First-principles data

[r2SCAN+rVV10] orthorhombic C6H3ClN3S2Se2 [P2_12_12_1]: energy above hull = 355 meV/atom, cohesive energy = 4.58 eV/atom, density = 2.54 g/cm³
[r2SCAN meta-GGA] tetragonal PdIn4 [I4/mmm]: energy above hull = 46 meV/atom
[r2SCAN meta-GGA] Sm4MgRh [F-43m]: energy above hull = 0.0 meV/atom
[r2SCAN meta-GGA] tetragonal MgIn19 [P4/mmm]: energy above hull = 22 meV/atom
[r2SCAN meta-GGA] monoclinic CaIn4 [C2/m]: energy above hull = 15 meV/atom
[r2SCAN meta-GGA] tetragonal Mn2ZnGa [P4/mmm]: energy above hull = 36 meV/atom
[r2SCAN meta-GGA] cubic In3Sn [Fm-3m]: energy above hull = 89 meV/atom
[r2SCAN meta-GGA] tetragonal Ca5Si2P [I4/mcm]: energy above hull = 30 meV/atom, cohesive energy = 3.66 eV/atom
[r2SCAN meta-GGA] PdIn8Sn2 [C2/m]: energy above hull = 64 meV/atom
[r2SCAN meta-GGA] Ca2In8Ga [P4/mmm]: energy above hull = 61 meV/atom
[r2SCAN meta-GGA] orthorhombic LuAsSe [Pnma]: energy above hull = 14 meV/atom, states at Fermi level = 0.009 per eV per atom, unenhanced Sommerfeld coefficient = 0.06 mJ/(mol K²)
[r2SCAN+U] monoclinic Ti2O2F3 [Cc]: energy above hull = 15 meV/atom
[r2SCAN meta-GGA] La4YN4 [C2/m]: energy above hull = 39 meV/atom, cohesive energy = 5.77 eV/atom, states at Fermi level = 0.36 per eV per atom, unenhanced Sommerfeld coefficient = 7.74 mJ/(mol K²)
[r2SCAN+rVV10] monoclinic K2CeMgTe4 [P2/m]: energy above hull = 64 meV/atom
[r2SCAN meta-GGA] monoclinic SnP7 [P2_1/c]: energy above hull = 27 meV/atom
[r2SCAN meta-GGA] orthorhombic TiCoZn2 [Pmmn]: energy above hull = 56 meV/atom
[r2SCAN meta-GGA] Rb2BiMg3F12 [R-3m]: energy above hull = 82 meV/atom, cohesive energy = 4.26 eV/atom, density = 3.89 g/cm³, formation energy with spin-orbit coupling = -3.146 eV/atom
[r2SCAN+U+rVV10] NH4CoCl3 [P1]: energy above hull = 1 meV/atom, density = 2.46 g/cm³
[r2SCAN meta-GGA] orthorhombic Ca2NbO4 [Pbam]: energy above hull = 71 meV/atom, cohesive energy = 6.23 eV/atom, density = 4.44 g/cm³
[r2SCAN+rVV10] hexagonal Ba3Sr2Bi3 [P6_3/mcm]: energy above hull = 7 meV/atom, cohesive energy = 3.40 eV/atom, formation energy with spin-orbit coupling = -1.106 eV/atom
[r2SCAN meta-GGA] tetragonal In5SnBi [P4/mmm]: energy above hull = 99 meV/atom
[r2SCAN meta-GGA] monoclinic In4GaSn [C2/m]: energy above hull = 71 meV/atom
[r2SCAN meta-GGA] orthorhombic Ba3ReN4 [Pmn2_1]: energy above hull = 99 meV/atom, cohesive energy = 4.98 eV/atom, density = 6.00 g/cm³, formation energy with spin-orbit coupling = -0.866 eV/atom
[r2SCAN+rVV10] Y4RhBr5 [C2/m]: energy above hull = 15 meV/atom, cohesive energy = 4.70 eV/atom, states at Fermi level = 0.17 per eV per atom, unenhanced Sommerfeld coefficient = 4.0 mJ/(mol K²), density = 4.86 g/cm³